DFT results

| formula | symmetry | theory | remark | enthalpy of formation [eV per atom] |
|---|---|---|---|---|
| ordered InSe0.5S0.5 | P-3m1 | MACE-MPA-0 (machine-learned potential) | doubtful: it includes the strain energy of another functional's geometry | -0.51 |